Calculations on rutile TiO2 with 1 Zr for Ti in 8 formula units ((110) film at 0% biaxial strain, space group C2/m, the ideal rutile cell's axes a ≤ b) with DFT-PBEsol (remark: the same calculation in r2SCAN+rVV10 missed its lab check; for one orientation of the dopants; r2SCAN+rVV10 missed a lab check of how strain shifts anatase's soft mode; undoped rutile TiO2 comes out much too soft) yield an ω_soft (E ∥ a) of 36 cm-1, a soft-mode frequency along the b axis of 36 cm-1, an ω_soft (E ∥ c) of 70 cm-1, a soft-mode fraction of the ionic dielectric constant along a of 0.12, a Δε_soft/ε_ion along b of 0.12 and a soft-mode fraction of the ionic dielectric constant along c of 0.64.
Calculations on the reaction cyclo[C(CH2CH3)(O)CHCHCHCHCH]* → cyclo[C(CH2CH3)(O)CCHCHCHCH]* + H* on Mo(321) with rev-vdW-DF2 (remark: this method missed its lab check) yield an intrinsic activation energy of the surface step, from the adsorbed reactant of 0.88 eV.
Calculations on the gas-phase DI channel e⁻ + TaF4Cl → 2e⁻ + TaF3Cl⁺ + F with CCSD(T)//ωB97X-D3(BJ) (remark: not checked against measurements) yield a 0 K thermochemical threshold energy of 13.39 eV.
With ωB97X-D3(BJ), we obtain for gaseous IrF(CO)2⁺ (doublet, cation of: dicarbonylfluoroiridium) a lowest integrated Hirshfeld spin density on a single carbonyl ligand of 0.00 and a maximum Hirshfeld spin on an individual carbonyl ligand of 0.01.
Calculations on an isolated neutral Co–Br atom pair (head-on impact, CM-frame energies, lowest electronic state obtained) with scalar-relativistic PBE0 (remark: not checked against measurements) yield a r_min(E = 1 eV) of 1.679 Å, a r_min(E = 3 eV) of 1.608 Å, a r_min(E = 10 eV) of 1.455 Å, a r_min(E = 30 eV) of 1.252 Å, a r_min(E = 100 eV) of 1.005 Å and a r_min(E = 300 eV) of 0.793 Å.
Calculations on Ga6Y [P4/nbm, No. 125] (structure optimized with r2SCAN) with DFT-r2SCAN yield a mean Fermi velocity vF of 10.9 ×10⁵ m/s.
Calculations on the second transition state in the aqueous cleavage of the Ga-O bond of Ga(OH)2(H2O)-OSn(OH)3 (a cluster model of an oxide of In, Ga, Zn or Sn, such as IGZO or ITO) by F⁻ (3 further explicit waters, etchant at 1 mol/L, a path on which the metal first binds the new group; at this point: Ga-O breaks) with B3LYP-D4/C-PCM yield an interatomic distance r(Ga-O) for the bond to the departing group of 3.009 Å and a magnitude of the imaginary wavenumber of 35 cm-1.
With ωB97M-V/SMD//B3LYP-D4 with no outer waters, we obtain for ZnF3(OH)²⁻ (aq) (tetrahedral geometry, singlet state) a partial charge on Zn from IAO population analysis of 1.57 e, an IAO charge per coordinated F (avg.) of -0.90 e, a q_IAO(OH ligand) of -0.86 e and an IAO charge on the most positive H of 0.366 e.
Calculations on a C atom (in C4F6, which has no bond to the surface; bonded to F and 2 C; one of 2 alike) of reacted octafluorocyclobutane (split into C4F6 (with no bond to the surface) and 2 × F (on Si)) on pristine p(2×2)-reconstructed Si(100) with buckled dimers (surface coverage 0.85 nm⁻²) with r2SCAN ΔSCF on r2SCAN+rVV10 geometries (remark: not checked against measurements; other products may be lower; less sure, as electrons probably drifted into a level that the hole pulls down) yield a core-level C 1s binding-energy shift (relative to C bonded to 2 F and 2 C in gaseous C4F8) of -3.55 eV and a final-state (screening) part of the C 1s shift (relative to C bonded to 2 F and 2 C in gaseous C4F8) of -1.65 eV.
Calculations on a C atom (in C4H12NSi; bonded to 3 H and N; one of 2 alike) of reacted SiMe2(NMe2)2 (split into C4H12NSi (on Al and N) and C2H6N (on Al)) on bare AlN(10-10) (coverage 1.08 per nm²) with HSE06 ΔSCF on r2SCAN+rVV10 geometries (remark: not checked against measurements; other products may be lower) yield a C 1s BE shift referenced to C attached to 3 H and one N in BDMADMS vapor of -0.07 eV.
Calculations on an O atom (neighbours In at 2.05 Å (which has 3 O), In at 2.05 Å (5 O), In at 2.14 Å (5 O); 2.2 Å from the defect) at an O vacancy (charge +1; the missing O was bonded to 3 In and 1 Zn; nearest metals In at 1.6 Å, In at 2.0 Å, In at 2.8 Å, Zn at 2.8 Å and Zn at 3.3 Å) in reduced-density amorphous InGaZnO4 (ρ = 5.24 g cm⁻³) with LAK on r2SCAN geometries (remark: a learned potential made the glass; this form is never the stable one in HSE06) yield a s-orbital spin population in the atom's PAW sphere of 0.004 electrons and a p-orbital spin population in the atom's PAW sphere of 0.060 electrons.
With r2SCAN+rVV10//rev-vdW-DF2, we obtain for the elementary step Ru(cyclo[CCH2CH2CHCHCH2CH2CH])(ads) → Ru(ads) + cyclo[CCH2CH2CHCHCH2CH2CH](ads) on the Ru(0001) surface (remark: the same calculation in rev-vdW-DF2 missed its lab check; only an estimate, as no saddle converged) an intrinsic activation energy of the surface step, from the adsorbed reactant of 1.01 eV.
Calculations on the reaction N-H* + Ru(tmm)(CO)3 → N-Ru(CO)3(tmm·H)* (Ru(tmm)(CO)3 = tricarbonyl(trimethylenemethane)ruthenium) on a-Si2N2O with NH2, OH and NH surface densities of 1.7, 3.4 and 3.4 nm⁻² (at a gas pressure of 10 Pa, in a 1.18 nm² simulation cell) with transition-state theory on ωB97M-V//r2SCAN+rVV10 (remark: r2SCAN+rVV10 missed its lab check on sticking probabilities; a lower path may exist; its edge-sharing tetrahedra may be unusually reactive; one patch of a glass that a learned potential made; the slab has a lower form; with estimated vibrations) yield a log10 of the surface reaction rate constant relative to the adsorbed state, k in s⁻¹, T = 250 °C of -3.6.
With r2SCAN+rVV10, we obtain for the reaction Mo(cht)(CO)3 → C10H7MoO3* + H* (by C-H scission; Mo(cht)(CO)3 = tricarbonyl(cycloheptatriene)molybdenum) at a full inhibitor layer of aniline (bound by aniline → C6H6N* + ½ H2; 2.0 per nm²), less one molecule per cell, on bare (110) face of tungsten (A = 1.48 nm² per cell) a C–H distance between the reacting atoms in the transition state of 1.51 Å, a H–W distance between the reacting atoms in the transition state of 1.82 Å and a C–W distance between the reacting atoms in the transition state of 2.25 Å.
Calculations on a Hf atom (in Cl3Hf; bonded to 3 Cl, and to O of the surface) of reacted HfCl4 (split into Cl3Hf (on O) and Cl (on Si)) on amorphous SiO2 with a surface Si-CH3 density of 4.1 nm⁻² (surface coverage 0.69 nm⁻²) with PBEsol ΔSCF on r2SCAN+rVV10 geometries (remark: not checked against measurements; one small patch, and a learned potential made the glass; other products may be lower; less sure for a transition metal in a compound) yield an EB(Hf 4f7/2) − EB(Hf 4f7/2 of Hf bonded to 4 Cl in gas-phase HfCl4) of -1.53 eV.
With r2SCAN+rVV10 on rescaled rev-vdW-DF2 geometries, we obtain for Co/Si-terminated CoSi(100) with one Co atom 4.3 Å below the surface replaced by Ag (remark: the same calculation in rev-vdW-DF2 missed its lab check on pure metals; the slab may have a lower magnetic state; the clean slab may be magnetic) an E_f(Ag_Co) vs. solid Ag and FM bulk Co of 3.02 eV.
With B2GP-PLYP-D3(BJ)//ωB97X-D3(BJ), we obtain for the gas-phase dissociative ionization e⁻ + GeMe3(NC4H8) → GeMe2(NC4H8)⁺ + CH3 + 2 e⁻ (ligand: pyrrolidino) (remark: not checked against measurements) a 0 K thermochemical threshold energy of 8.76 eV.
Calculations on an O atom (bonded to 1 Ga and 2 Zn; 3.67 Å from the defect) at interstitial H (charge +1; as a hydroxyl; nearest metals Ga at 2.5 Å, In at 2.7 Å, Ga at 2.8 Å, In at 3.1 Å and Ga at 3.2 Å) in amorphous oxide with a metal composition of In:Ga:Zn = 1:4:1 with DFT-r2SCAN (remark: such values missed their lab check; a learned potential made the glass) yield a ¹⁷O quadrupole coupling constant (C_Q) of 5.38 MHz and an electric-field-gradient (EFG) asymmetry η of 0.63.
Calculations on the gas-phase dissociation NiCl2(C2H4)⁻ → NiCl(C2H4)⁻ + Cl with ωB97M-V//ωB97X-D3(BJ) (remark: not checked against measurements; unsure, as CCSD(T) disagrees; the double hybrid and the other functionals disagree) yield a ΔE of dissociation at 0 K of 4.16 eV.
Calculations on the gas-phase reaction Be(OH)2 → Be(OH) + OH with a collision-limit estimate on CCSD(T)//PBE0-D3(BJ) (remark: not checked against measurements) yield a maximum possible log10 k∞ at 200 °C, k∞ in s⁻¹ of -46.3, a maximum possible log10 k∞ at 300 °C, k∞ in s⁻¹ of -35.2 and a maximum possible log10 k∞ at 400 °C, k∞ in s⁻¹ of -27.4.
Calculations on N at the O position (N_O) in ZnO (total spin moment of 2 μB in the +3 charge state and 1 μB in the +2 charge state) with DD-r2SCAN (remark: one charge is never the lowest (negative U)) yield a (3+/2+) CTL above the VBM of 1.30 eV and a (3+/2+) CTL below the CBM of 2.05 eV.
With transition-state theory on r2SCAN+rVV10 (no better than guessing on published processes), we obtain for the initial uptake of (1-ethyl-1,4-cyclohexadiene)(ethylbenzene)ruthenium after the inhibitor 3-hexyne (100 Pa; a full layer wherever it stays) on adsorbate-free TiN(100) versus a-Si3N4 with coverages of 4.3 NH2 nm⁻² and 4.3 NH nm⁻² (partial pressure of the precursor: 10 Pa) (remark: this method missed its lab check on sticking probabilities; first steps on ideal surfaces, not a film's selectivity; one patch of a glass that a learned potential made; the slab has a lower form; this approach missed its lab check on selectivity; uptake on Si3N4 is rough; uptake on TiN(100) may be too low) a log10 of the uptake rate on TiN(100) over that on Si3N4 at 250 °C of -21.7 and a log10 of the uptake rate on TiN(100) over that on Si3N4 at 350 °C of -18.7.
Calculations on As migration by the interstitial mechanism in wurtzite BeO [P63mc] (path: the lowest for long-range travel, charge -1) with DFT-PBEsol (remark: not checked against measurements) yield a migration energy of 0.95 eV.
Calculations on B migration by the interstitial mechanism in CuAl2 [I4/mcm] (at the highest saddle for diffusion in three dimensions, B next to 2 Al and 2 Cu) with DFT-r2SCAN yield a B Bader charge of -1.51 e and a B Bader volume of 14.6 Å^3.